First-principles data

| Crystal | Symmetry | Theory | Result |
|---|---|---|---|
| CaHfNi4Si4 | #123 | r2SCAN | NN Ni–Si separation 2.25 Å; NN Hf–Si separation 2.96 Å; NN Ca–Si separation 3.00 Å |
| Hf8C4N | R-3m | r2SCAN | NN Hf–C separation 2.26 Å; NN Hf–N separation 2.32 Å |
| Ba5AlI5 | #12 | r²SCAN+rVV10 | NN Ba–Al separation 3.31 Å; NN Ba–I separation 3.50 Å |
| C14H12MnNO3 | #2 | r²SCAN+rVV10 | NN H–C separation 1.08 Å; NN C–O separation 1.16 Å; NN N–C separation 1.36 Å; C–C nearest-neighbor distance 1.37 Å; NN Mn–C separation 1.76 Å |
| Nb5VRu6 | #71 | r2SCAN | NN V–Ru separation 2.57 Å; NN Nb–Ru separation 2.64 Å; Nb–Nb nearest-neighbor distance 2.78 Å |
| LaMnNi4 | #65 | r2SCAN | Ni–Ni nearest-neighbor distance 2.46 Å; NN Mn–Ni separation 2.51 Å; NN La–Ni separation 2.80 Å |
| CsThS2F | #11 | r²SCAN+rVV10 | NN Th–F separation 2.17 Å; NN Th–S separation 2.75 Å; NN Cs–F separation 2.92 Å |
| Rb3Dy3ZrS8 | R-3m | r²SCAN+rVV10 | NN Zr–S separation 2.60 Å; NN Dy–S separation 2.72 Å; NN Rb–S separation 3.29 Å |